First-principles data

MgO, $\mathrm{F_{O}}$-$\mathrm{H_{i}}$ associate, charge +1, spin 1/2, about C3v symmetry, nucleus: H with 4 Mg at 1.89 to 2.00 Å, 3 O at 1.92 to 1.93 Å and 1 F at 1.98 Å, part of the defect and with the most spin | r²SCAN on HSE06 geometries (remark: this charge is never the stable one) | ¹H isotropic hyperfine coupling constant: 1145 MHz | ¹H anisotropic hyperfine constant b (A∥ = a + 2b): 0.72 MHz | N↑ − N↓ in the atom's Voronoi cell: 0.496 electrons